Calculated properties

Ba3In2Ga4 (space group P3m1)
functional: DFT-r2SCAN
resistivity times mean free path along worst axis: 197 ×10⁻¹⁶ Ω m²
spin polarisation of current: 2 %